Simulation summary

* Be on Si (001): r²SCAN interface energy 1.56 J/m²
* In on ZnS (110): r²SCAN interface energy -0.0458 J/m²
* Lu on BeTe (001): r²SCAN interface energy -1.23 J/m²
* Zr5Ge3 on Ge (110): r²SCAN interface energy 0.721 J/m²
* Tl on GaP (001): r²SCAN interface energy 1.18 J/m²
* Al on CdSe (0001): r²SCAN interface energy 0.312 J/m²
* Gd on Cd2SeTe (110): r²SCAN interface energy -2.33 J/m²
* V on Ge(001): r²SCAN interface energy 0.311 J/m²
* TaSi2 on BeTe (110): r²SCAN interface energy 1.53 J/m²
* Cr on AlGaAs2 (110): r²SCAN interface energy 1.84 J/m²
* Al on BeTe (001): r²SCAN interface energy 0.698 J/m²
* Sr5Ge3 on SiGe(001): r²SCAN interface energy -0.116 J/m²
* ErSi on InP(001): r²SCAN interface energy -0.244 J/m²
* CaSi on Si (110), with Pt segregated at the interface: r²SCAN interface energy 0.158 J/m²
* copper–iridium interface: r²SCAN interface energy 0.650 J/m², work of separation 3.44 J/m²
* Sc5Si3 on Si(110): r²SCAN interface energy 0.718 J/m²
* WSi2 on Ge (001): r²SCAN interface energy 2.22 J/m²
* Hf3Si2 on BP (001): r²SCAN interface energy 0.771 J/m²
* TiN on BP (001): r²SCAN interface energy 2.19 J/m²
* TiN on CdTe (001): r²SCAN interface energy 1.19 J/m²
* HfGe2 on Si (110): r²SCAN interface energy 0.609 J/m²
* Mo on ZnS (001): r²SCAN interface energy 1.47 J/m²
* Ir on InGaAs2 (001): r²SCAN interface energy 1.10 J/m²
* Au on BAs(110): r²SCAN interface energy 1.22 J/m²
* TiN on CdSe (10-10): r²SCAN interface energy 1.40 J/m²
* Gd on In2AsP (001): r²SCAN interface energy -3.75 J/m²
* Gd on BAs (001): r²SCAN interface energy -2.10 J/m²
* Hf3Ge2 on Si (111): r²SCAN interface energy 0.405 J/m²
* BaGe on Si (111): r²SCAN interface energy 0.475 J/m²
* C49-TiSi2 on CdSe(10-10): r²SCAN interface energy 0.550 J/m²
* Ho on InAs(110): r²SCAN interface energy -3.38 J/m²
* Mo on AlSb (110): r²SCAN interface energy 1.16 J/m²